[r2SCAN] F6 Na2 Th1(112̄0) slab [P3̄1m, #162], 11.3 Å thin film: ionization energy = 8.46 eV
[r2SCAN+D3(BJ)] Cl1 Sc1 Se1 [Pmmn, #59], two-dimensional (2D) nanosheet, 3 layers thick: ionization energy = 6.36 eV
[mTASK] F2 O6 P2 Ti1 [P3̄m1, #164], two-dimensional (2D) nanosheet, 3 layers thick: ionization energy = 8.10 eV
[vdW-DF2] BaAuSbTe3 [P21/m], (010) surface, 4.4 Å film: ionization energy = 4.84 eV
[HSE06+D3] CuC₄N₂H₄Cl₂ [C2/m, #12], two-dimensional (2D) nanosheet, 3 layers thick: ionization energy = 6.92 eV
[LDA] Hf1 Mg2 O4(110) slab [C2/m, #12], 12.6 Å thin film: ionization energy = 5.90 eV
[BLYP] Ba1 O6 Ta2(112̄0) slab [P3̄1m, #162], 8.0 Å thin film: ionization energy = 7.03 eV
[HSEsol] Ba1 S1 Se1 [Cmcm, #63], two-dimensional (2D) nanosheet, 2 layers thick: ionization energy = 5.13 eV
[PBEsol] Ge1 Si2(110) slab [I4₁/amd, #141], H-terminated 9.6 Å slab: ionization energy = 4.91 eV
[r2SCAN] Be1 P2 Sr2(100) slab [Cmc2₁, #36], 3.9 Å thin film: ionization energy = 4.29 eV
[HSE06] K2 Pb1 Se1 Te1(010) slab [P2₁/m, #11], 11.3 Å thin film: ionization energy = 4.34 eV
[vdW-DF-cx] beta-SrHN(010) slab, 3.9 Å thin film: ionization energy = 3.16 eV